Calculated properties

Task: estimate the optB86b-vdW result for TiTl2 (P-3m1).
Answer: density 10.95 g/cm^3 and D(EF) 1.164 per eV per atom

Task: estimate the r2SCAN+rVV10 result for SeI2O6 (C2/c).
Answer: density 4.74 g/cm^3, formation energy ΔEcp relative to the most competing phases 73 meV per atom and crystal binding energy relative to isolated atoms 2.88 eV/atom

Q: What does r2SCAN give for V3Mn3Ga2 (Pn-3m)?
A: The density is 6.91 g/cm^3, the formation energy ΔEcp relative to the most competing phases is 5 meV per atom, the crystal binding energy relative to isolated atoms is 3.97 eV/atom and the D(EF) is 0.45 per eV per atom.

Q: What does PBEsol give for NbMnC (P4/nmm)?
A: The density is 7.81 g/cm^3, the formation energy ΔEcp relative to the most competing phases is 108 meV per atom and the D(EF) is 0.74 per eV per atom.